First-principles data

[RPBE] CsF2IPb (space group No. 47): formation energy per atom = -2.00 eV/atom
[PBE] Mo2Re (space group Fmmm), +2% biaxial strain in the (001) plane: theoretical band-gap energy = 0.00 eV [measured: unstrained Mo2Re (phase not stated): band gap = 0 eV (a metal, no gap)]